- the gas-phase dissociative ionization e⁻ + ZnMe(GeH3) → Zn(GeH3)⁺ + CH3 + 2 e⁻: PBE0-D3(BJ)//ωB97X-D3(BJ) (remark: not checked against measurements) thermochemical threshold at 0 K 9.76 eV
- gas-phase dissociative electron attachment e⁻ + HfCl(NMe2)2 → Hf(NMe2)2 + Cl⁻: ωB97M-V//ωB97X-D3(BJ) (remark: not checked against measurements) thermochemical threshold at 0 K 1.55 eV
- SnS⁺ + S + 2e⁻ channel in electron ionization of gaseous SnS₂: B2GP-PLYP-D3(BJ)//ωB97X-D3(BJ) (remark: not checked against measurements) thermochemical threshold at 0 K 11.46 eV
- gas-phase EI fragmentation pathway GeCl₂(OH) + e⁻ → GeCl(OH) + Cl⁺ + 2e⁻: ωB97M-V//ωB97X-D3(BJ) (remark: not checked against measurements) thermochemical threshold at 0 K 14.75 eV